At the PBEsol level, SnSi6C7 (space group R3m, No. 160) (-2.25% uniaxial strain along [0001]) shows a hole effective mass (harmonic mean over directions) of 0.639 m₀, an energy difference ΔE with respect to the unstrained lattice of 8.922 meV/atom and a uniaxial normal stress (compression negative) of -11.44 GPa.

At the PBE level, Na2MoO4 (sodium molybdate) (space group Cmcm, No. 63) (remark: doubtful) shows a hole effective mass (harmonic mean over directions) of 4.026 m₀.

At the PBE+D3(BJ) level, ordered Na0.5Li0.5BF4 (space group Amm2, No. 38) (+1% biaxial strain in the (010) plane) (remark: doubtful) shows a hole effective mass (harmonic mean over directions) of 6.173 m₀.

At the PBE level, InGa2Al2P5 (space group Cm) (on the lattice of InGa2Al2As5) shows a hole effective mass (harmonic mean over directions) of 0.184 m₀.

According to LDA, Mn2AsCl (space group P-6m2, No. 187) has a hole effective mass (harmonic mean over directions) of 0.775 m₀ and a maximum local spin moment of 4.287 Bohr magnetons.

According to PBEsol, LuPb2TaO6 (space group R3, No. 146) has a hole effective mass (harmonic mean over directions) of 0.992 m₀, a Hill-averaged shear modulus G_H of 39.49 GPa, an E_VRH of 105.7 GPa, a second-order elastic constant C11 of 198.0 GPa and a second-order elastic constant C12 of 114.9 GPa.

According to r2SCAN, ordered ZnS0.5Se0.5 (space group P3m1, No. 156) (+3% biaxial strain in the (11-20) plane) has a hole effective mass (harmonic mean over directions) of 0.393 m₀, an energy difference ΔE with respect to the unstrained lattice of 14.87 meV/atom and an average in-plane normal stress (+ tensile, − compressive) of 3.766 GPa.

At the LDA level, GeSi2 (space group P-3m1, No. 164) (+2% biaxial strain in the (0001) plane) shows a hole effective mass (harmonic mean over directions) of 0.226 m₀, an energy difference ΔE with respect to the unstrained lattice of 10.49 meV/atom and an average in-plane normal stress (+ tensile, − compressive) of 4.008 GPa.

According to PBE, a nanosheet of InTe (indium monotelluride) has a hole effective mass (harmonic mean over directions) of 0.827 m₀ and an average in-plane Young's modulus Y_2D of 18.62 N/m.

According to PBEsol, ordered Cd0.2Zn0.8O (space group Cm, No. 8) (+1.6% biaxial strain in the (001) plane, other dimensions held) (remark: doubtful: the gap is so narrow that the bands may be inverted) has a hole effective mass (harmonic mean over directions) of 0.168 m₀.

According to r2SCAN, bixbyite yttria (remark: doubtful: two programs disagree under PBEsol) has a hole effective mass (harmonic mean over directions) of 2.669 m₀.

At the LDA level, YInAlN3 (space group P3m1, No. 156) shows a hole effective mass (harmonic mean over directions) of 0.681 m₀.